Computed values

[r²SCAN] cubic ordered Mg0.5Cd0.5 (space group Pm-3m): spectral width of the hyperbolic region = 0.00 eV, chroma = 3, CIE L* = 94, colour coordinate a* = -3, CIELAB yellow-blue coordinate b* = 0.0, lowest of the three principal plasma energies = 8.55 eV
[r²SCAN] tetragonal Mg4Ag3 (space group I4/mmm): spectral width of the hyperbolic region = 0.00 eV, chroma = 4, CIE L* = 92, colour coordinate a* = -3, CIELAB yellow-blue coordinate b* = 3, lowest of the three principal plasma energies = 7.67 eV
[r²SCAN] monoclinic Ta2Zn3Al14Si (space group C2/m): spectral width of the hyperbolic region = 0.00 eV, chroma = 0.0, CIE L* = 89, colour coordinate a* = 0.00, CIELAB yellow-blue coordinate b* = 0.0, lowest of the three principal plasma energies = 3.61 eV
[r²SCAN+rVV10] trigonal PtTe5 (space group P-3m1): spectral width of the hyperbolic region = 0.00 eV, chroma = 2, CIE L* = 88, colour coordinate a* = 1, CIELAB yellow-blue coordinate b* = -1, lowest of the three principal plasma energies = 2.24 eV
[r²SCAN] orthorhombic Ca5Al6 (space group Cmmm): spectral width of the hyperbolic region = 0.31 eV, chroma = 9, CIE L* = 82, colour coordinate a* = -1, CIELAB yellow-blue coordinate b* = 8, lowest of the three principal plasma energies = 2.17 eV
[r²SCAN+rVV10] orthorhombic tungsten dioxide (space group Pbcn): spectral width of the hyperbolic region = 0.00 eV, chroma = 9, CIE L* = 57, colour coordinate a* = 7, CIELAB yellow-blue coordinate b* = -6, planar-surface α_s = 65 %
[r²SCAN+rVV10] orthorhombic K2Ag2Au (space group Immm): spectral width of the hyperbolic region = 1.49 eV, chroma = 2, CIE L* = 76, colour coordinate a* = -1, CIELAB yellow-blue coordinate b* = -2, lowest of the three principal plasma energies = 2.92 eV
[r²SCAN] MgCu5Cd4 (space group P4/m): spectral width of the hyperbolic region = 0.00 eV, chroma = 12, CIE L* = 77, colour coordinate a* = 11, CIELAB yellow-blue coordinate b* = -5, lowest of the three principal plasma energies = 7.93 eV